First-principles data

We ran r2SCAN on tetragonal Sc5Si2As in I4/mcm and found that its smallest silicon–silicon separation d_min is 2.57 angstrom, its closest Sc–Si contact distance is 2.74 angstrom and its closest Sc–As contact distance is 2.93 angstrom. We ran r2SCAN on Ca8CuAu2 in Cm and found that its closest Ca–Au contact distance is 2.96 angstrom and its closest Ca–Cu contact distance is 3.07 angstrom.